Computed values

r²SCAN predicts that (010)-oriented TiSi contact on (110)-oriented silicon, with indium substituted for silicon at the interface (incorporated dose: 1.59x10^14 at/cm2) (remark: the contact is strongly strained; the reference site may not be converged; an idealized interface; this method failed its lab check) has a dopant segregation energy (interface minus Si bulk) of -1.55 eV, an interface segregation energy with respect to a bulk-like site in TiSi of -2.55 eV and a partition energy ΔE$_{part}$ (TiSi − Si) of 1.00 eV.
r²SCAN gives As in place of Si at the interface of Er3Si5(0001) on Si(111) (1.3×10¹⁴ per cm²) (remark: a lone dopant may differ; an idealized interface; this method failed its lab check) a dopant segregation energy (interface minus Si bulk) of -0.79 eV, an interface segregation energy with respect to a bulk-like site in Er$_{3}$Si$_{5}$ of 0.57 eV, a partition energy ΔE$_{part}$ (Er$_{3}$Si$_{5}$ − Si) of -1.37 eV and an electron Schottky barrier height shift, doped minus undoped of 0.00 eV.
r²SCAN gives nickel replacing titanium at the interface of TiC(111) with 4H-SiC(0001) (incorporated dose: 3.05x10^14 at/cm2) (remark: a lone dopant may differ; an idealized interface; this method failed its lab check on Si and Ge) an interface segregation energy with respect to a bulk-like site in TiC of -2.11 eV and an electron Schottky barrier height shift, doped minus undoped of -0.18 eV.
HSE gives Se substituting for N at the Pd(001)/GaN(0001) interface (incorporated dose: 1.42x10^14 at/cm2) (remark: the reference site may not be converged; a lone dopant may differ; an idealized interface; the same calculation in r2SCAN failed its lab check on Si and Ge) an interface segregation energy with respect to a bulk-like site in GaN of -2.59 eV.
r²SCAN predicts that Si→Bi substitution at the NiSi$_{2}$(001)/Si(001) junction interface (incorporated dose: 1.69x10^14 at/cm2) (remark: an idealized interface; this method failed its lab check) has a dopant segregation energy (interface minus Si bulk) of -0.14 eV, an interface segregation energy with respect to a bulk-like site in NiSi$_{2}$ of -1.62 eV and a partition energy ΔE$_{part}$ (NiSi$_{2}$ − Si) of 1.48 eV.
r²SCAN gives (001)-oriented TiSi contact on (111)-oriented silicon, with boron substituted for silicon at the interface (incorporated dose: 1.95x10^14 at/cm2) (remark: another sort of site lies lower; the contact is strongly strained; the reference site may not be converged; a lone dopant may differ; an idealized interface; this method failed its lab check) a dopant segregation energy (interface minus Si bulk) of -0.70 eV, an interface segregation energy with respect to a bulk-like site in TiSi of -0.73 eV and a partition energy ΔE$_{part}$ (TiSi − Si) of 0.03 eV.
r²SCAN gives In substituting for Ga at the Pt(311)/GaN(10$\bar{1}$0) interface (incorporated dose: 0.67x10^14 at/cm2) (remark: an idealized interface; this method failed its lab check on Si and Ge) an interface segregation energy with respect to a bulk-like site in GaN of -0.75 eV and an electron Schottky barrier height shift, doped minus undoped of 0.04 eV.
r²SCAN gives CoSi$_{2}$(001)/Si$_{0.5}$Ge$_{0.5}$(001) heterojunction with Mo replacing Co at the interface (incorporated dose: 0.81x10^14 at/cm2) (remark: the contact is strongly strained; an idealized interface; this method failed its lab check) an interface segregation energy with respect to a bulk-like site in CoSi$_{2}$ of 0.22 eV.
r²SCAN predicts that the Ge/Si(001) heterostructure with an interfacial Ge or Si atom replaced by Sb (incorporated dose: 0.84x10^14 at/cm2) has a dopant segregation energy (interface minus Si bulk) of 0.04 eV and a dopant segregation energy (interface minus Ge bulk) of -0.13 eV.
HSE gives In_Si at the SiO$_{2}$/Si(001) interface, interface model with a dimer (incorporated dose: 1.69x10^14 at/cm2) (remark: a nearly equal site gives another shift; an idealized interface; this method failed its lab check) a dopant segregation energy (interface minus Si bulk) of -0.20 eV.
HSE gives Al in place of Si at the interface of TiSi(111) on Si(001) (1.12×10¹⁴ per cm²) (remark: the reference site may not be converged; an idealized interface; the same calculation in r2SCAN failed its lab check) a dopant segregation energy (interface minus Si bulk) of -1.37 eV, an interface segregation energy with respect to a bulk-like site in TiSi of -1.09 eV and a partition energy ΔE$_{part}$ (TiSi − Si) of -0.28 eV.
r²SCAN predicts that As in place of Si at the interface of NiSi(100) on Si(111) (0.65×10¹⁴ per cm²) (remark: a nearly equal site gives another shift; the contact is strongly strained; the reference site may not be converged; an idealized interface; this method failed its lab check) has a dopant segregation energy (interface minus Si bulk) of -0.46 eV and an interface segregation energy with respect to a bulk-like site in NiSi of -0.62 eV.